P21/c-phase ZrO₂ with 6.25% of the cation sites taken by La and 3.12% of the anion sites taken by F, 0 GPa, Zr₃₀La₂O₆₂F₂ quasirandom supercell, single configuration | r2SCAN+rVV10 | mean qB(F) -0.81 e